Relaxed structures from a DFT study of the reaction N-SiH2Cl* + NH3 + NH3 → N-SiH2(NH2)* + NH3·HCl (co-reactant's ligand exchange; following N-H* + SiH2Cl2 → N-SiH2Cl* + HCl; the grafted Si is bonded to one NH of the surface) on β-Si3N4(0001) with 6.0 NH2 and 6.0 NH per nm²

They can include metastable forms and reference structures, such as a clean host or a free molecule. Learned potentials proposed many of the starting structures, and made any amorphous part.

A slab (ClH52N71Si46), relaxed in r2SCAN+rVV10 with the first 60 atoms held:
170
Lattice="13.1581 0 0 -6.5791 11.3953 0 0 0 27.5" pbc="T T F"
H 10.907 0.976 6
H 6.859 1.361 6
H 1.971 1.461 6
H 4.328 4.775 6
H 0.28 5.159 6
H 8.55 5.26 6
H -2.251 8.573 6
H 6.859 8.958 6
H 1.971 9.058 6
H 4.546 1.866 6.36
H -0.657 2.727 6.36
H 9.268 3.005 6.359
H -2.033 5.664 6.36
H 5.922 6.525 6.36
H 2.69 6.803 6.359
H 4.546 9.463 6.36
H -0.657 10.323 6.36
H -3.89 10.602 6.359
N 8.772 0 7.197
Si 10.487 0.212 7.197
Si 7.731 1.378 7.197
Si 1.52 2.207 7.197
N -0.203 2.392 7.197
N 4.609 2.426 7.197
N 8.752 2.779 7.197
N 2.193 3.798 7.197
Si 3.908 4.011 7.197
Si 1.152 5.177 7.197
Si 8.099 6.006 7.197
N -1.97 6.225 7.197
N 6.376 6.19 7.197
N 2.173 6.577 7.197
N -4.386 7.597 7.197
Si -2.672 7.809 7.197
Si 7.731 8.975 7.197
Si 1.52 9.804 7.197
N -0.203 9.989 7.197
N 4.609 10.023 7.197
N -4.406 10.375 7.197
N 4.386 0 8.649
N 10.985 1.02 8.649
N 1.97 1.372 8.649
N 6.782 1.406 8.649
Si 5.059 1.591 8.649
Si -1.152 2.42 8.649
Si 9.251 3.586 8.649
N -2.193 3.798 8.649
N 4.406 4.818 8.649
N 0.203 5.205 8.649
N 8.549 5.171 8.649
Si -1.52 5.39 8.649
Si 5.427 6.218 8.649
Si 2.672 7.384 8.649
N 4.386 7.597 8.649
N -2.173 8.617 8.649
N 1.97 8.969 8.649
N 6.782 9.003 8.649
Si 5.059 9.188 8.649
Si -1.152 10.017 8.649
Si -3.908 11.183 8.649
Si 10.492 0.2 10.105
Si 7.738 1.388 10.106
Si 1.504 2.208 10.102
N -0.219 2.388 10.092
N 4.619 2.413 10.098
N 8.757 2.792 10.09
N 2.193 3.798 10.132
Si 3.914 3.997 10.103
Si 1.16 5.19 10.101
Si 8.084 6.007 10.102
N -1.961 6.215 10.092
N 6.359 6.191 10.096
N 2.182 6.592 10.095
N -4.387 7.598 10.131
Si -2.667 7.798 10.102
Si 7.737 8.988 10.103
Si 1.506 9.805 10.102
N -0.221 9.987 10.1
N 4.617 10.008 10.095
N -4.398 10.39 10.097
N 2.193 11.392 10.128
Si -1.172 2.402 11.548
Si 9.249 3.604 11.545
Si -1.504 5.378 11.545
N 10.986 0.996 11.558
N 1.951 1.377 11.559
N 6.805 1.416 11.564
Si 5.087 1.587 11.558
N -2.193 3.797 11.626
N 4.406 4.803 11.558
N 0.217 5.227 11.555
N 8.529 5.177 11.555
Si 5.414 6.207 11.556
Si 2.668 7.404 11.554
N -2.173 8.599 11.563
N 1.941 8.974 11.563
N 6.797 9.019 11.56
Si 5.075 9.191 11.558
Si -1.168 10.007 11.558
Si -3.91 11.203 11.556
N 4.386 0.002 11.651
N 4.386 7.601 11.653
N -0.158 2.444 12.916
N 4.556 2.454 12.928
N 8.774 2.737 12.927
N -2.029 6.23 12.926
N 6.42 6.22 12.939
N 2.193 6.509 12.939
N -0.167 10.019 12.945
N 4.561 10.061 12.935
N -4.404 10.324 12.941
Si 10.476 0.244 13.047
Si 7.735 1.389 13.048
Si 1.527 2.217 13.013
Si 3.896 4.02 13.02
Si 1.14 5.156 13.019
Si 8.114 6.002 13.021
Si -2.684 7.802 13.014
Si 7.724 8.961 13.024
Si 1.529 9.828 13.021
N 8.764 0.004 13.192
N 2.192 3.799 13.188
N 8.77 7.596 13.189
H 9.532 2.693 13.608
H -0.516 3.093 13.614
H -2.444 5.597 13.608
H 2.982 6.401 13.579
H 6.079 6.896 13.621
H -3.676 10.325 13.65
H 4.309 1.835 13.693
H 4.227 9.423 13.651
H -0.605 10.509 13.719
H 1.806 7.9 14.214
N 10.925 1.134 14.426
N 4.337 4.924 14.425
N 0.143 5.107 14.427
N 8.672 5.172 14.431
N 1.978 8.892 14.406
N 6.726 8.906 14.436
H 1.555 0.457 14.549
N 1.979 1.374 14.466
N 6.886 1.601 14.523
H 6.34 2.456 14.498
H -0.539 5.843 14.543
N -2.191 8.618 14.47
H 11.887 1.383 14.581
H 8.386 4.211 14.557
H 5.314 5.144 14.559
H -1.188 8.668 14.614
H 6.097 9.681 14.594
H 6.251 0.889 14.893
H 10.364 1.131 15.277
H 1.742 1.927 15.282
H 3.905 4.615 15.284
H 0.641 4.93 15.289
H 8.59 5.698 15.29
H -2.62 8.189 15.282
H 7.222 8.664 15.283
H 3.691 0.581 15.417
H -2.202 10.489 15.447
N 4.545 0.076 15.654
Si 2.305 9.267 16.018
H 8.264 1.69 16.125
H 3.278 10.363 16.166
H 4.708 0.161 16.65
H 2.746 8.036 16.714
N 9.042 1.673 16.792
H 9.167 2.619 17.135
Cl 0.615 9.898 17.078
H 8.741 1.111 17.579

A slab (ClH52N71Si46), relaxed in r2SCAN+rVV10 with the first 60 atoms held:
170
Lattice="13.1581 0 0 -6.5791 11.3953 0 0 0 27.5" pbc="T T F"
H 10.907 0.976 6
H 6.859 1.361 6
H 1.971 1.461 6
H 4.328 4.775 6
H 0.28 5.159 6
H 8.55 5.26 6
H -2.251 8.573 6
H 6.859 8.958 6
H 1.971 9.058 6
H 4.546 1.866 6.36
H -0.657 2.727 6.36
H 9.268 3.005 6.359
H -2.033 5.664 6.36
H 5.922 6.525 6.36
H 2.69 6.803 6.359
H 4.546 9.463 6.36
H -0.657 10.323 6.36
H -3.89 10.602 6.359
N 8.772 0 7.197
Si 10.487 0.212 7.197
Si 7.731 1.378 7.197
Si 1.52 2.207 7.197
N -0.203 2.392 7.197
N 4.609 2.426 7.197
N 8.752 2.779 7.197
N 2.193 3.798 7.197
Si 3.908 4.011 7.197
Si 1.152 5.177 7.197
Si 8.099 6.006 7.197
N -1.97 6.225 7.197
N 6.376 6.19 7.197
N 2.173 6.577 7.197
N -4.386 7.597 7.197
Si -2.672 7.809 7.197
Si 7.731 8.975 7.197
Si 1.52 9.804 7.197
N -0.203 9.989 7.197
N 4.609 10.023 7.197
N -4.406 10.375 7.197
N 4.386 0 8.649
N 10.985 1.02 8.649
N 1.97 1.372 8.649
N 6.782 1.406 8.649
Si 5.059 1.591 8.649
Si -1.152 2.42 8.649
Si 9.251 3.586 8.649
N -2.193 3.798 8.649
N 4.406 4.818 8.649
N 0.203 5.205 8.649
N 8.549 5.171 8.649
Si -1.52 5.39 8.649
Si 5.427 6.218 8.649
Si 2.672 7.384 8.649
N 4.386 7.597 8.649
N -2.173 8.617 8.649
N 1.97 8.969 8.649
N 6.782 9.003 8.649
Si 5.059 9.188 8.649
Si -1.152 10.017 8.649
Si -3.908 11.183 8.649
N 8.771 0.001 10.134
Si 10.493 0.203 10.108
Si 7.737 1.392 10.106
Si 1.503 2.209 10.101
N -0.221 2.391 10.096
N 4.619 2.412 10.097
N 8.76 2.794 10.095
N 2.193 3.799 10.133
Si 3.915 3.997 10.103
Si 1.159 5.189 10.102
Si 8.086 6.008 10.101
N -1.962 6.212 10.095
N 6.36 6.19 10.095
N 2.182 6.591 10.095
N -4.388 7.598 10.125
Si -2.668 7.797 10.1
Si 7.737 8.987 10.102
Si 1.508 9.807 10.1
N -0.217 9.989 10.095
N 4.614 10.009 10.093
N -4.4 10.39 10.093
Si -1.169 10.001 11.549
N 4.386 -0.001 11.649
N 10.987 0.998 11.564
N 1.955 1.378 11.554
N 6.799 1.424 11.565
Si 5.081 1.584 11.558
Si -1.17 2.404 11.558
Si 9.248 3.607 11.553
N -2.192 3.801 11.648
N 4.416 4.798 11.559
N 0.218 5.226 11.559
N 8.534 5.181 11.555
Si -1.504 5.388 11.557
Si 5.42 6.207 11.557
Si 2.672 7.401 11.553
N 4.388 7.596 11.648
N -2.174 8.6 11.552
N 1.956 8.975 11.557
N 6.793 9.018 11.556
Si 5.074 9.186 11.553
Si -3.912 11.2 11.552
N -0.151 2.436 12.929
N 4.547 2.441 12.941
N 8.75 2.736 12.933
N 6.424 6.224 12.939
N -2.011 6.257 12.939
N 2.192 6.518 12.944
N -0.152 10.005 12.921
N 4.556 10.053 12.927
N -4.405 10.326 12.934
Si 7.727 1.375 13.041
Si 1.537 2.214 13.012
Si 3.901 4.022 13.02
Si 1.145 5.16 13.021
Si 8.119 6.015 13.019
Si -2.682 7.828 13.022
Si 7.719 8.965 13.021
Si 1.54 9.825 13.009
Si 10.484 0.237 13.055
N 8.769 0.006 13.202
N 2.197 3.8 13.187
N -4.387 7.605 13.17
H 4.102 1.811 13.607
H 9.48 2.744 13.642
H -0.497 3.103 13.617
H -2.418 5.626 13.63
H 2.983 6.41 13.584
H 6.086 6.899 13.626
H -3.643 10.281 13.608
H 4.256 9.423 13.664
H -0.599 10.475 13.698
H 1.812 7.923 14.272
N 2.074 1.36 14.428
N 4.341 4.932 14.422
N 0.149 5.102 14.431
N 8.668 5.185 14.436
N -2.249 8.72 14.431
N 1.978 8.921 14.426
N 6.737 8.917 14.444
H 1.685 0.429 14.516
N 10.968 1.056 14.458
N 6.831 1.485 14.507
H 5.999 2.059 14.478
H 11.911 1.385 14.569
H 8.288 4.261 14.591
H 5.32 5.143 14.552
H -0.522 5.846 14.561
H 6.112 9.701 14.575
H -1.282 8.782 14.712
H 6.69 0.665 15.079
H 10.361 1.258 15.248
H -2.855 8.586 15.23
H 1.928 1.89 15.277
H 3.915 4.611 15.28
H 0.648 4.903 15.287
H 8.602 5.75 15.273
H 7.298 8.778 15.278
H 8.258 2.145 15.987
Si 2.059 9.431 16.032
H -3.617 10.647 16.065
H 2.954 10.582 16.236
N 9.081 2.223 16.589
H 9.336 3.203 16.637
N -3.946 9.982 16.759
Cl 0.196 10.105 16.768
H 2.398 8.286 16.905
H -4.668 10.452 17.293
H -3.167 9.84 17.394
H 8.797 1.943 17.52

A slab (ClH52N71Si46), relaxed in r2SCAN+rVV10 with the first 60 atoms held:
170
Lattice="13.1581 0 0 -6.5791 11.3953 0 0 0 27.5" pbc="T T F"
H 10.907 0.976 6
H 6.859 1.361 6
H 1.971 1.461 6
H 4.328 4.775 6
H 0.28 5.159 6
H 8.55 5.26 6
H -2.251 8.573 6
H 6.859 8.958 6
H 1.971 9.058 6
H 4.546 1.866 6.36
H -0.657 2.727 6.36
H 9.268 3.005 6.359
H -2.033 5.664 6.36
H 5.922 6.525 6.36
H 2.69 6.803 6.359
H 4.546 9.463 6.36
H -0.657 10.323 6.36
H -3.89 10.602 6.359
N 8.772 0 7.197
Si 10.487 0.212 7.197
Si 7.731 1.378 7.197
Si 1.52 2.207 7.197
N -0.203 2.392 7.197
N 4.609 2.426 7.197
N 8.752 2.779 7.197
N 2.193 3.798 7.197
Si 3.908 4.011 7.197
Si 1.152 5.177 7.197
Si 8.099 6.006 7.197
N -1.97 6.225 7.197
N 6.376 6.19 7.197
N 2.173 6.577 7.197
N -4.386 7.597 7.197
Si -2.672 7.809 7.197
Si 7.731 8.975 7.197
Si 1.52 9.804 7.197
N -0.203 9.989 7.197
N 4.609 10.023 7.197
N -4.406 10.375 7.197
N 4.386 0 8.649
N 10.985 1.02 8.649
N 1.97 1.372 8.649
N 6.782 1.406 8.649
Si 5.059 1.591 8.649
Si -1.152 2.42 8.649
Si 9.251 3.586 8.649
N -2.193 3.798 8.649
N 4.406 4.818 8.649
N 0.203 5.205 8.649
N 8.549 5.171 8.649
Si -1.52 5.39 8.649
Si 5.427 6.218 8.649
Si 2.672 7.384 8.649
N 4.386 7.597 8.649
N -2.173 8.617 8.649
N 1.97 8.969 8.649
N 6.782 9.003 8.649
Si 5.059 9.188 8.649
Si -1.152 10.017 8.649
Si -3.908 11.183 8.649
Si 10.492 0.201 10.104
Si 7.738 1.39 10.105
Si 1.505 2.208 10.105
N -0.22 2.392 10.091
N 4.621 2.412 10.099
N 8.756 2.794 10.093
N 2.194 3.799 10.127
Si 3.914 3.997 10.103
Si 1.159 5.188 10.102
Si 8.085 6.008 10.102
N -1.96 6.214 10.096
N 6.36 6.19 10.095
N 2.184 6.589 10.094
N -4.385 7.598 10.131
Si -2.665 7.797 10.101
Si 7.739 8.989 10.102
Si 1.507 9.804 10.099
N -0.219 9.988 10.095
N 4.616 10.008 10.095
N -4.398 10.391 10.097
N 2.191 11.393 10.13
Si -1.172 2.408 11.547
N 10.98 1.003 11.554
N 1.952 1.383 11.56
N 6.802 1.416 11.565
Si 5.084 1.584 11.558
Si 9.246 3.606 11.552
N -2.196 3.804 11.64
N 4.416 4.795 11.559
N 0.219 5.225 11.557
N 8.532 5.18 11.557
Si -1.501 5.387 11.558
Si 5.419 6.203 11.558
Si 2.672 7.395 11.553
N -2.171 8.601 11.558
N 1.953 8.97 11.555
N 6.797 9.012 11.556
Si 5.077 9.185 11.555
Si -1.167 10.005 11.55
Si -3.918 11.208 11.557
N 4.386 0 11.658
N 4.388 7.596 11.654
N -0.163 2.426 12.911
N 4.573 2.448 12.945
N 8.753 2.735 12.933
N 6.424 6.217 12.94
N -2.011 6.256 12.941
N 2.187 6.509 12.94
N -0.15 10.014 12.928
N 4.571 10.062 12.931
N -4.404 10.315 12.933
Si 10.492 0.245 13.045
Si 7.734 1.373 13.037
Si 1.517 2.212 13.039
Si 3.899 4.018 13.021
Si 1.144 5.144 13.022
Si 8.118 6.004 13.024
Si -2.682 7.824 13.019
Si 7.722 8.957 13.021
Si 1.547 9.823 13.006
N 8.779 0.002 13.197
N 2.202 3.792 13.168
N -4.385 7.596 13.194
H 9.503 2.711 13.623
H -0.538 3.027 13.64
H -2.404 5.621 13.634
H 2.975 6.404 13.584
H 6.072 6.878 13.631
H -3.663 10.295 13.63
H -0.546 10.611 13.646
H 4.268 1.809 13.672
H 4.261 9.429 13.66
H 1.806 7.904 14.236
N 10.944 1.128 14.429
N 4.332 4.922 14.43
N 0.159 5.081 14.431
N 8.668 5.168 14.436
N -2.22 8.719 14.445
N 1.993 8.898 14.404
N 6.727 8.908 14.437
H 1.58 0.428 14.516
N 1.822 1.41 14.519
N 6.853 1.412 14.512
H 11.911 1.336 14.615
H 6.012 1.956 14.613
H 8.328 4.226 14.569
H 5.314 5.101 14.587
H -0.487 5.829 14.626
H -1.221 8.804 14.596
H 6.123 9.7 14.609
H 2.702 1.525 15.005
H 6.858 0.605 15.117
H 10.37 1.127 15.268
H 3.874 4.61 15.275
H 0.607 4.729 15.265
H 8.591 5.707 15.288
H -2.654 8.339 15.278
H 7.226 8.651 15.278
H -2.304 10.912 15.597
Si 2.292 9.334 16.003
N 4.211 0.393 16.114
H 8.294 1.988 16.101
H 3.295 10.404 16.144
H 3.414 0.295 16.733
H 5.03 0.425 16.711
N 9.07 1.906 16.757
H 2.636 8.131 16.792
H 9.389 2.843 16.975
Cl 0.58 10.107 16.961
H 8.695 1.51 17.611

A slab (ClH52N71Si46), relaxed in r2SCAN+rVV10 with the first 60 atoms held:
170
Lattice="13.1581 0 0 -6.5791 11.3953 0 0 0 27.5" pbc="T T F"
H 10.907 0.976 6
H 6.859 1.361 6
H 1.971 1.461 6
H 4.328 4.775 6
H 0.28 5.159 6
H 8.55 5.26 6
H -2.251 8.573 6
H 6.859 8.958 6
H 1.971 9.058 6
H 4.546 1.866 6.36
H -0.657 2.727 6.36
H 9.268 3.005 6.359
H -2.033 5.664 6.36
H 5.922 6.525 6.36
H 2.69 6.803 6.359
H 4.546 9.463 6.36
H -0.657 10.323 6.36
H -3.89 10.602 6.359
N 8.772 0 7.197
Si 10.487 0.212 7.197
Si 7.731 1.378 7.197
Si 1.52 2.207 7.197
N -0.203 2.392 7.197
N 4.609 2.426 7.197
N 8.752 2.779 7.197
N 2.193 3.798 7.197
Si 3.908 4.011 7.197
Si 1.152 5.177 7.197
Si 8.099 6.006 7.197
N -1.97 6.225 7.197
N 6.376 6.19 7.197
N 2.173 6.577 7.197
N -4.386 7.597 7.197
Si -2.672 7.809 7.197
Si 7.731 8.975 7.197
Si 1.52 9.804 7.197
N -0.203 9.989 7.197
N 4.609 10.023 7.197
N -4.406 10.375 7.197
N 4.386 0 8.649
N 10.985 1.02 8.649
N 1.97 1.372 8.649
N 6.782 1.406 8.649
Si 5.059 1.591 8.649
Si -1.152 2.42 8.649
Si 9.251 3.586 8.649
N -2.193 3.798 8.649
N 4.406 4.818 8.649
N 0.203 5.205 8.649
N 8.549 5.171 8.649
Si -1.52 5.39 8.649
Si 5.427 6.218 8.649
Si 2.672 7.384 8.649
N 4.386 7.597 8.649
N -2.173 8.617 8.649
N 1.97 8.969 8.649
N 6.782 9.003 8.649
Si 5.059 9.188 8.649
Si -1.152 10.017 8.649
Si -3.908 11.183 8.649
Si 10.491 0.201 10.101
Si 7.737 1.392 10.105
Si 1.506 2.208 10.103
N -0.22 2.391 10.095
N 4.62 2.413 10.096
N 8.761 2.792 10.096
N 2.193 3.798 10.124
Si 3.914 3.997 10.101
Si 1.159 5.187 10.1
Si 8.086 6.007 10.102
N -1.964 6.212 10.094
N 6.361 6.19 10.095
N 2.182 6.59 10.093
N -4.387 7.597 10.131
Si -2.666 7.798 10.103
Si 7.739 8.987 10.102
Si 1.504 9.804 10.101
N -0.22 9.988 10.096
N 4.615 10.01 10.095
N -4.399 10.388 10.095
N 2.192 11.394 10.136
N 4.384 0.002 11.648
N 10.986 1.004 11.557
N 1.95 1.375 11.554
N 6.798 1.422 11.562
Si 5.077 1.588 11.561
Si -1.163 2.41 11.557
Si 9.248 3.603 11.557
N 4.409 4.801 11.554
N 0.215 5.224 11.551
N 8.533 5.176 11.558
Si -1.503 5.39 11.557
Si 5.418 6.202 11.557
Si 2.67 7.396 11.553
N -2.172 8.603 11.557
N 1.949 8.97 11.559
N 6.794 9.016 11.556
Si 5.077 9.18 11.552
Si -1.169 10.008 11.555
Si -3.914 11.201 11.557
N -2.192 3.801 11.653
N 4.387 7.594 11.651
N -0.16 2.414 12.939
N 4.564 2.454 12.941
N 8.755 2.724 12.938
N 6.422 6.212 12.941
N -2.011 6.262 12.935
N 2.184 6.516 12.942
N -0.162 10.024 12.935
N 4.554 10.048 12.931
N -4.412 10.329 12.94
Si 10.473 0.228 13.017
Si 7.717 1.369 13.035
Si 1.538 2.205 13.022
Si 3.891 4.021 13.015
Si 1.139 5.153 13.017
Si 8.118 6.01 13.02
Si -2.681 7.831 13.025
Si 7.723 8.963 13.02
Si 1.527 9.818 13.009
N 2.189 3.797 13.149
N 8.77 0 13.203
N -4.388 7.6 13.184
H 4.147 1.827 13.629
H 9.493 2.708 13.638
H -0.495 3.092 13.623
H -2.393 5.629 13.635
H 2.975 6.393 13.579
H 6.074 6.878 13.629
H 4.199 9.408 13.635
H -3.662 10.296 13.63
H -0.512 10.684 13.628
H 1.837 7.902 14.224
N 10.956 1.101 14.439
N 6.724 1.306 14.432
N 2.099 1.415 14.448
N 4.3 4.933 14.426
N 0.157 5.077 14.424
N 8.675 5.181 14.437
N -2.252 8.73 14.432
N 1.993 8.9 14.408
N 6.719 8.898 14.431
H 11.955 1.249 14.519
H 1.789 0.468 14.611
H 6.035 2.022 14.596
H 8.335 4.239 14.577
H 5.276 5.115 14.606
H -0.447 5.853 14.649
H -1.282 8.943 14.611
H 6.095 9.678 14.582
H 0.599 4.667 15.238
H 10.592 0.668 15.28
H 7.118 0.935 15.283
H 1.976 1.998 15.272
H 3.817 4.624 15.26
H 8.573 5.728 15.282
H -2.727 8.459 15.281
H 7.223 8.672 15.277
H 10.971 2.921 15.716
Si 2.113 9.334 16.03
H -2.148 4.49 16.091
H 3.046 10.463 16.247
N -2.002 3.566 16.484
H 2.514 8.163 16.84
Cl 0.321 10.007 16.866
H 0.073 3.337 16.986
N 1.095 3.321 17.058
H 10.414 3.424 17.16
H 1.337 2.49 17.586
H 1.353 4.105 17.648

A slab (H48N70Si46), relaxed in r2SCAN+rVV10 with the first 60 atoms held:
164
Lattice="13.1581 0 0 -6.5791 11.3953 0 0 0 27.5" pbc="T T F"
H 10.907 0.976 6
H 6.859 1.361 6
H 1.971 1.461 6
H 4.328 4.775 6
H 0.28 5.159 6
H 8.55 5.26 6
H -2.251 8.573 6
H 6.859 8.958 6
H 1.971 9.058 6
H 4.546 1.866 6.36
H -0.657 2.727 6.36
H 9.268 3.005 6.359
H -2.033 5.664 6.36
H 5.922 6.525 6.36
H 2.69 6.803 6.359
H 4.546 9.463 6.36
H -0.657 10.323 6.36
H -3.89 10.602 6.359
N 8.772 0 7.197
Si 10.487 0.212 7.197
Si 7.731 1.378 7.197
Si 1.52 2.207 7.197
N -0.203 2.392 7.197
N 4.609 2.426 7.197
N 8.752 2.779 7.197
N 2.193 3.798 7.197
Si 3.908 4.011 7.197
Si 1.152 5.177 7.197
Si 8.099 6.006 7.197
N -1.97 6.225 7.197
N 6.376 6.19 7.197
N 2.173 6.577 7.197
N -4.386 7.597 7.197
Si -2.672 7.809 7.197
Si 7.731 8.975 7.197
Si 1.52 9.804 7.197
N -0.203 9.989 7.197
N 4.609 10.023 7.197
N -4.406 10.375 7.197
N 4.386 0 8.649
N 10.985 1.02 8.649
N 1.97 1.372 8.649
N 6.782 1.406 8.649
Si 5.059 1.591 8.649
Si -1.152 2.42 8.649
Si 9.251 3.586 8.649
N -2.193 3.798 8.649
N 4.406 4.818 8.649
N 0.203 5.205 8.649
N 8.549 5.171 8.649
Si -1.52 5.39 8.649
Si 5.427 6.218 8.649
Si 2.672 7.384 8.649
N 4.386 7.597 8.649
N -2.173 8.617 8.649
N 1.97 8.969 8.649
N 6.782 9.003 8.649
Si 5.059 9.188 8.649
Si -1.152 10.017 8.649
Si -3.908 11.183 8.649
Si 10.492 0.202 10.103
Si 7.738 1.39 10.104
Si 1.505 2.208 10.102
N -0.219 2.393 10.094
N 4.619 2.413 10.096
N 8.76 2.792 10.095
N 2.193 3.799 10.132
Si 3.915 3.998 10.102
Si 1.159 5.189 10.102
Si 8.086 6.005 10.103
N -1.962 6.212 10.095
N 6.36 6.19 10.095
N 2.182 6.59 10.094
N -4.386 7.596 10.132
Si -2.665 7.798 10.102
Si 7.738 8.986 10.101
Si 1.505 9.803 10.103
N -0.219 9.988 10.094
N 4.616 10.01 10.095
N -4.4 10.389 10.095
N 2.193 11.394 10.133
N 4.385 0.003 11.646
N 10.989 1.005 11.556
N 1.951 1.376 11.556
N 6.798 1.42 11.559
Si 5.079 1.587 11.558
Si -1.164 2.41 11.555
Si 9.245 3.6 11.56
N -2.194 3.8 11.648
N 4.412 4.8 11.557
N 0.215 5.221 11.556
N 8.53 5.174 11.559
Si -1.506 5.387 11.556
Si 5.417 6.206 11.556
Si 2.669 7.399 11.553
N 4.387 7.596 11.65
N -2.17 8.602 11.556
N 1.947 8.969 11.56
N 6.794 9.014 11.556
Si 5.074 9.184 11.554
Si -1.165 10.008 11.554
Si -3.912 11.2 11.555
N -0.155 2.43 12.934
N 4.568 2.453 12.94
N 8.756 2.721 12.941
N 6.423 6.221 12.938
N -2.02 6.253 12.937
N 2.189 6.509 12.935
N -0.16 10.028 12.931
N 4.563 10.054 12.93
N -4.404 10.322 12.937
Si 10.48 0.234 13.025
Si 7.724 1.361 13.028
Si 1.538 2.208 13.02
Si 3.9 4.022 13.018
Si 1.143 5.154 13.017
Si 8.118 6.007 13.023
Si -2.682 7.827 13.021
Si 7.724 8.961 13.016
Si 1.532 9.813 13.021
N 2.196 3.796 13.184
N -4.388 7.599 13.188
N 2.196 11.391 13.191
H 4.162 1.819 13.628
H 9.507 2.675 13.63
H -0.495 3.105 13.618
H -2.433 5.62 13.621
H 2.97 6.419 13.587
H 6.075 6.887 13.626
H -3.647 10.278 13.618
H -0.503 10.697 13.619
H 4.224 9.43 13.655
H 1.758 7.923 14.284
N 10.928 1.132 14.43
N 6.727 1.285 14.433
N 2.096 1.376 14.428
N 4.337 4.935 14.424
N 0.145 5.099 14.425
N 8.677 5.177 14.429
N -2.238 8.728 14.427
N 1.966 8.911 14.428
N 6.724 8.922 14.439
H 11.912 1.355 14.5
H 1.784 0.425 14.562
H 6.074 2.035 14.602
H 8.379 4.222 14.567
H 5.32 5.119 14.563
H -0.521 5.848 14.55
H -1.257 8.931 14.559
H 6.124 9.728 14.568
H 10.619 0.657 15.271
H 7.205 0.997 15.275
H 2.028 1.912 15.282
H 3.898 4.615 15.277
H 0.642 4.905 15.283
H 8.634 5.71 15.285
H -2.663 8.402 15.283
H 7.267 8.751 15.276
Si 2.241 9.36 16.046
H 4.578 8.961 16.061
N 3.918 9.685 16.317
H 1.553 10.616 16.457
H 1.71 8.246 16.887
H 4.188 10.091 17.202
